First-principles data

At the HSE level, the (110) surface of LaYPt2 [Amm2] (10.2 Å film) (remark: doubtful: it includes the strain energy of another functional's geometry) shows an E_surf of 0.98 J/m².
At the GFN1-xTB (tight binding) level, neutral Li in an interstitial position (Liᵢ) in Ge₅Si [R32, rhombohedral] (cell size N_atoms = 48) shows a calculated ε(lowest unoccupied) − ε(highest occupied) of 0.000 eV.
At the HLE17 level, a neutral Fe vacancy defect (Vac_Fe) in Cr₂FeGaN [P4/mmm, tetragonal] (cell size N_atoms = 30) shows an electronic DOS in a window of about ±0.4 eV centered on the Fermi energy of 0.588 states/eV per atom, a DOS spin polarization near E_F of 7.21 %, a total magnetic moment per cell of 53.8 Bohr magnetons and a maximum local spin moment of 3.593 Bohr magnetons.
At the TASK level, the (010) surface of Al2MnWO8 [Cmmm] (9.7 Å film) shows a maximum local spin moment of 3.097 Bohr magnetons.
According to r2SCAN+SOC, the Rh₈Ni (001) surface [I4/mmm, tetragonal] (film thickness 3.8 Å) has an electron work function of 5.19 eV.
At the PET-MAD-S 1.6+D3(BJ) (machine-learned potential) level, GaIn₄BP₆ [Cm, monoclinic] shows an arithmetic mean of the Voigt and Reuss shear moduli of 36.36 GPa, a Hill Young's modulus E_H of 94.36 GPa, a frequency of the highest optical mode at Γ in the computed cell of 652.7 cm-1, a ν (Hill average) of 0.298, a H_V (empirical estimate) of 5.490 GPa and a longitudinal acoustic velocity (polycrystalline average) of 5.233 km s⁻¹.
At the GGA-PBEsol level, Ga substituting for Hg (next to 2 Se and 2 Te) in CdHg2SeTe2 [C2] (1 in 10) shows a length of lattice vector a of 6.388 Å, a unit-cell parameter b of 18.94 Å, a lattice constant c of 4.476 Å, a ⟨d⟩ from the doped site to its 4 NNs of 2.586 Å and a change in average atomic volume of -0.697 %.
At the HSE level, the PuOCl (100) surface [P4/nmm, tetragonal] (film thickness 7.9 Å) shows a maximum local spin moment of 4.342 Bohr magnetons.
At the LDA level, Tl₂PdClBr₃ [Amm2, orthorhombic] (remark: doubtful) shows a calculated maximum gap around the Fermi energy of 0.601 eV.
At the GAM level, the TiNbAlN (11-20) surface [P-6m2, hexagonal] (film thickness 4.5 Å) shows an electronic DOS in a window of about ±0.2 eV centered on the Fermi energy of 0.722 states/eV per atom.
According to PET-OMat-S (machine-learned potential), neutral antisite Mg on the Sb sublattice (Mg_Sb) (site 3 of 3) in MgLa₂Ni₃Sb₄ [P-4m2, tetragonal] (30-atom supercell, referenced to the pure elements) has an E_form of 1.94 eV.
According to AM05, PtPd₃In₄ [R3, rhombohedral] has an electronic DOS in a window of about ±0.4 eV centered on the Fermi energy of 0.305 states/eV per atom.
According to GGA-PBEsol, the PbN₃Br (010) surface [Pnma, orthorhombic] (film thickness 4.2 Å) has an E_surf of 0.11 J/m².
At the r²SCAN level, NiAgCuAl₄ [Pm, monoclinic] (remark: doubtful: it includes the strain energy of another functional's geometry) shows a ΔH_mix relative to Ag₂CuAl₄ (R3m) and Ni₂CuAl₄ (R3m) of 33.97 meV atom⁻¹.
At the r²SCAN level, a Sb dopant on an As site (Sb_As) (site 3 of 3) in ordered AlP₀.₅As₀.₅ [Pmm2, orthorhombic] (substitution level 1/6) shows a calculated maximum gap around the Fermi energy of 1.507 eV and a calculated ε(lowest unoccupied) − ε(highest occupied) of 1.507 eV.
According to HSE, a Ge dopant on an As site (Ge_As) in ordered ScAs₀.₂₅Sb₀.₇₅ [Cmmm, orthorhombic] (substitution level 1/4) has an electronic DOS in a window of about ±0.4 eV centered on the Fermi energy of 0.132 states/eV per atom.